Ga4Al6P5Sb5 (P1), neutral Al vacancy (site 4 of 6), 40-atom cell | r²SCAN | average outward breathing displacement of the defect's nearest neighbours -0.236 Å | largest displacement of a host atom 0.478 Å
Al₄NiPt₄Ru₃ (Cm, #8), Pt_Al⁰ (next to 4 Pt and 3 Ru), 36-site supercell | r²SCAN | average outward breathing displacement of the defect's nearest neighbours 0.034 Å | largest displacement of a host atom 0.142 Å